Simulation summary

At the r2SCAN with a full core hole level, an O atom (neighbours Ga at 1.89 Å (which has 4 O), Zn at 2.02 Å (4 O), Zn at 2.04 Å (4 O), In at 2.13 Å (5 O); 2.64 Å from the defect) at an O vacancy (charge +2; the missing O was bonded to 2 In and 2 Ga; nearest metals Ga at 2.2 Å, In at 2.4 Å, In at 2.5 Å, Ga at 3.0 Å and Ga at 3.3 Å) in amorphous indium gallium zinc oxide with an atomic ratio of In:Ga:Zn = 2:3:1 (remark: such values missed their lab check; a learned potential made the glass) shows an O K-edge onset energy relative to that of the same atom in the defect-free cell of -0.32 eV and an O K-edge XAS spectral centroid relative to that of the same atom in the absence of the defect of -0.12 eV.